First-principles data

- monoclinic Ba4 Ca2 Fe1 Ru1 Se12 [C2/m]: DFT (r2SCAN) (remark: doubtful: it includes the strain energy of another functional's geometry) energy relative to the composition-weighted average of Ba₂CaRuSe₆ and Ba₂CaFeSe₆ in their I4/m forms -2.631 meV per atom